| Crystal | Case | Theory | Mean Z* of Ni [e] | Mean Z* of Hf [e] | Mean Z* of O [e] |
|---|---|---|---|---|---|
| HfO2:Ni (Pca2₁, 3.12% cation-site substitution, 1.56% of O sites vacant for charge balance) | unstressed, disorder represented by a single Hf31NiO63 quasirandom cell | r²SCAN+rVV10 | 2.14 | 5.18 | -2.58 |